Computed values

crystal  space group  method  longitudinal speed of sound in a polycrystal [km/s]  transverse speed of sound in a polycrystal [km/s]  elastic Debye temperature [K]
Ni3 O4 Sr1  Pm-3n, No. 223  CHGNet 0.3.0 (machine-learned potential)  5.986  2.999  437.6
RuPdP  F-43m  PET-OMat-S (machine-learned potential)  5.873  2.974  406.2